Crystal	System	Method	Remark	Thermochemical threshold energy at 0 K [eV]
electron-impact cracking of W(CO)5(OH2) gas to W(CO)5⁺ + H2O + 2e⁻	-	B2GP-PLYP-D3(BJ)//ωB97X-D3(BJ)	not checked against measurements	9.36
gas-phase dissociative electron attachment e⁻ + TMDSO → CH3SiHOSiH(CH3)2⁻ + CH3	parent molecule: 1,1,3,3-tetramethyldisiloxane	ωB97M-V//ωB97X-D3(BJ)	not checked against measurements	2.79
electron-impact fragmentation of SiF3O gas into the cation SiF3⁺ and the atomic anion O⁻	-	CCSD(T)//ωB97X-D3(BJ)	not checked against measurements	12.62
gas-phase ion-pair formation e⁻ + GeMe2Et → GeMe2⁻ + C2H5⁺ + e⁻	-	PBE0-D3(BJ)//ωB97X-D3(BJ)	not checked against measurements	9.52
gas-phase dissociative electron attachment e⁻ + AsEt3 → AsEt2⁻ + C2H5	-	ωB97M-V//ωB97X-D3(BJ)	not checked against measurements	1.83
gas-phase electron-impact dissociative ionization Si(SiH3)Cl2 + e⁻ → Cl⁺ + Si(SiH3)Cl + 2e⁻	-	B2GP-PLYP-D3(BJ)//ωB97X-D3(BJ)	not checked against measurements	16.47
dissociative electron attachment to gas-phase CCl2I yielding Cl⁻ and CClI	-	CCSD(T)//ωB97X-D3(BJ)	not checked against measurements	-0.63
gas-phase dissociative ionization e⁻ + Ge(iPr)Cl3 → GeCl3 + iPr⁺ + 2 e⁻	-	r2SCAN-D4//ωB97X-D3(BJ)	not checked against measurements	10.24
the gas-phase dissociative electron attachment e⁻ + TeH(OSiMe3) → Te(OSiMe3)⁻ + H	-	r2SCAN-D4//ωB97X-D3(BJ)	not checked against measurements	0.60
gas-phase ion-pair formation e⁻ + MoO2(NMe2)2 → MoO(NMe2)2⁺ + O⁻ + e⁻	-	r2SCAN-D4//ωB97X-D3(BJ)	not checked against measurements	11.49
electron-impact cracking of SnCl(OH) gas to SnCl⁺ + OH + 2e⁻	-	PBE0-D3(BJ)//ωB97X-D3(BJ)	not checked against measurements	11.07
the gas-phase dissociative electron attachment e⁻ + GeF3I → GeF2I + F⁻	-	ωB97M-V//ωB97X-D3(BJ)	not checked against measurements	1.70
gas-phase dissociative ionization e⁻ + c-C4H7F → C4H7⁺ (SMILES [CH]1CCC1) + F + 2 e⁻	parent molecule: fluorocyclobutane	ωB97M-V//ωB97X-D3(BJ)	-	11.84
the gas-phase dissociative electron attachment e⁻ + HOBr → OH⁻ + Br	-	r2SCAN-D4//ωB97X-D3(BJ)	not checked against measurements	0.43
gas-phase dissociative electron attachment e⁻ + Bi(vinyl)3 → Bi(vinyl)2⁻ + C2H3	-	CCSD(T)//ωB97X-D3(BJ)	not checked against measurements	1.12
gas-phase dissociative electron attachment e⁻ + SbH2Ph → SbHPh⁻ + H	-	B2GP-PLYP-D3(BJ)//ωB97X-D3(BJ)	not checked against measurements	1.23